## rhombohedral SnGeSeTe [R3m], (010) face, 4.2 Å film
optB88-vdW results
E_vac − E_VBM: 4.89 eV